First-principles data

| formula | symmetry | case | functional | remark | result |
|---|---|---|---|---|---|
| C18H8N4Te2 | C2/m | +1% isotropic strain within the (001) plane | DFT (r2SCAN) | - | DOS near E_F (about ±0.4 eV) 0.127 states/eV per atom |
| TaMo3Se8 | P-6m2 | +1.6% biaxial strain in the (0001) plane, other dimensions held | GFN1-xTB (tight binding) | doubtful: it relaxed to a cell whose proportions differ from the given one's by over 8% | DOS near E_F (about ±0.4 eV) 0.340 states/eV per atom; total energy per atom referenced to zero strain 5.134 meV atom⁻¹; average in-plane normal stress (+ tensile, − compressive) 2.453 GPa |
| yttrium nickel germanide Y3Ni4Ge4 | Immm | - | DFT (PBEsol) | - | DOS near E_F (about ±0.4 eV) 0.604 states/eV per atom; Hill-averaged shear modulus G_H 78.10 GPa; Hill-averaged Young's modulus 194.3 GPa; Poisson's ratio (Hill) 0.244; speed of sound (longitudinal, polycrystalline) 5.602 km s⁻¹; polycrystalline shear wave velocity 3.259 km s⁻¹ |
| MoCo6Ti5 | Cmmm | - | r2SCAN+rVV10 | - | DOS near E_F (about ±0.4 eV) 0.560 states/eV per atom; DOS spin polarization near E_F 58.44 %; maximum site-projected spin moment 1.526 μB |
| Rh2ZnPdBi8 | Pmmm | - | r2SCAN+D3(BJ)-ATM | - | DOS near E_F (about ±0.4 eV) 0.379 states/eV per atom; ΔE relative to the I4/mmm configuration 4.607 meV atom⁻¹ |
| SrLa3Mg4 | I41/amd | - | DFT (PBEsol) | - | DOS near E_F (about ±0.4 eV) 1.039 states/eV per atom; ΔE relative to the P4/mmm configuration -1.346 meV atom⁻¹ |
| hafnium tantalum carbide Hf5TaC6 | C2/m | - | DFT (PBEsol) | - | DOS near E_F (about ±0.4 eV) 0.173 states/eV per atom |
| strontium copper manganese germanide SrCuMnGe2 | C2 | - | DFT (r2SCAN) | not the ground state | DOS near E_F (about ±0.4 eV) 0.370 states/eV per atom; DOS spin polarization near E_F -6.46 %; maximum site-projected spin moment 3.984 μB |